PET-OMAD-S (machine-learned potential) predicts that Nb₄PdIn [Cmmm, No. 65] has a shear modulus (Hill average) of 46.59 GPa, a Young's modulus (Hill average) of 126.9 GPa, a Poisson's ratio (Hill average) of 0.362, a longitudinal speed of sound in a polycrystal of 4.780 km/s, a transverse speed of sound in a polycrystal of 2.222 km/s and an elastic Debye temperature of 287.6 K.

DFT-r2SCAN predicts that Ti₂Ni₂SiGe [P2₁/m, No. 11] (SL with (m, n) = (2, 2)) has a volume of 13.3 Å³ per atom.

DFT-r2SCAN gives HgAsP [I2₁2₁2₁, No. 24] a formation energy of 0.05 eV per atom.

DFT (LDA) gives Pb₃SnO [Pm3̄m, No. 221] (remark: doubtful: it includes the strain energy of another functional's geometry) a formation energy of -0.36 eV per atom.